First-principles data

| Crystal | Space group | Functional | Remark | Energy of formation [eV/atom] |
|---|---|---|---|---|
| Hf2NiSi2 | C2/m, monoclinic | PBEsol | - | -0.94 |
| Cd2Mg3Se6Zn | P-4m2, tetragonal | LDA | doubtful: it includes the strain energy of another functional's geometry | -0.88 |
| AgCo4Rh3 | Cm, monoclinic | PBEsol | - | 0.17 |
| CdCs2GeO4 | I-4, tetragonal | HSE06 | - | -1.61 |